Calculated properties

Task: estimate the B3LYP-D4/C-PCM result for aqueous Ga-O scission with H2O2 as the etching species (no O-O cleavage, Ga(OH)F(H2O)-OGa(OH)2(H2O) cluster for Ga2O3) (microsolvated by 3 extra waters, 1 mol/L etchant, metal binds the entering ligand first) (remark: this method missed its lab check; the metal has fewer neighbors than in many solids, so may react far more easily than its film; the metal may hold too few waters; ωB97M-V's barriers on metals are below measured ones; forms with a further bridge, which can be much lower, were left out).
Answer: rise in G at 25 °C evaluated between the same two points as the ωB97M-V barrier 33.4 kJ mol⁻¹

Q: What does B3LYP-D4/C-PCM give for the wet-etch step in which aqueous OH⁻ breaks the Ge-Si bond of the SiGe cluster model GeH2(SiH3)-SiH3 (1 M etchant, +2 explicit H2O, direct reaction, no adduct formed) (remark: this method missed its lab check; ωB97M-V's barriers for Ge and SiGe are far above those from measured etch rates)?
A: The rise in G at 25 °C evaluated between the same two points as the ωB97M-V barrier is 104.2 kJ mol⁻¹.

Task: estimate the B3LYP-D4/C-PCM result for Si–Si bond rupture in aqueous medium with HF as the etching species (silicon represented by the cluster Si(SiH3)(OH)2–SiH3) (4 additional explicit H₂O, etchant at 1 mol L⁻¹, associative reaction path) (remark: this method missed its lab check).
Answer: rise in G at 25 °C evaluated between the same two points as the ωB97M-V barrier 85.6 kJ mol⁻¹

Q: What does B3LYP-D4/C-PCM give for the aqueous cleavage of the Si-O bond of Si(OH)2-O in the ring Si(OH)2O(SiH2O)3 (a cluster model of SiO2) by F⁻ with NH4⁺ (3 further explicit waters, etchant at 1 mol/L, its parts already together, associative path) (remark: this method missed its lab check)?
A: The rise in G at 25 °C evaluated between the same two points as the ωB97M-V barrier is 70.0 kJ mol⁻¹.